First-principles data

We ran GGA-PBEsol on ZnSnSe₂ (Pm) and found that its mean distance from the Se site to its first shell of neighbours is 2.618 Å.
We ran GGA-PBEsol on NaCuH2Se2 (C2) and found that its mean distance from the Se site to its first shell of neighbours is 1.508 Å.
When LaLuSe₃ (C2/m) is calculated with r²SCAN, the mean distance from the Se site to its first shell of neighbours is 3.192 Å.
When InSbSe₃ (C2/m) is calculated with r2SCAN+D3(BJ), the mean distance from the Se site to its first shell of neighbours is 2.836 Å.
When Sb2Se3 (C2/m) is calculated with r2SCAN+D3(BJ), the mean distance from the Se site to its first shell of neighbours is 2.865 Å.
We ran GGA-PBE on In₂GaAlSe₆ (R3) (remark: doubtful: the result may have an error that comes from the set-up or the analysis) and found that its mean distance from the Se site to its first shell of neighbours is 2.660 Å.
When TaVSe₅ (Pm) is calculated with GGA-PBEsol, the mean distance from the Se site to its first shell of neighbours is 2.526 Å.
When Hf2TiVSe8 (Pm) is calculated with GGA-PBE, the mean distance from the Se site to its first shell of neighbours is 2.568 Å.